## a-GaZnO (Ga:Zn = 2:1), O atom (neighbours Ga at 1.85 Å (which has 4 O), Ga at 1.87 Å (4 O), Ga at 1.97 Å (5 O)) (the lower in binding energy of 2 such), quenched sample no. 3, free of defects, convolved with a 1 eV broadening function, energies calibrated on the observed peak of ZnO
LAK with a full core hole on r2SCAN geometries results
remark: such values missed their lab check; a learned potential made the glass
photon energy at which the O K-edge absorption cross section first reaches 0.25 Mb: 532.90 eV
centroid energy of the O K-edge absorption spectrum between 528 and 548 eV: 538.83 eV
1st peak energy in O K-XANES (of 2 peaks): 534.9 eV
O K-edge absorption peak energy (2nd of 2 peaks): 536.9 eV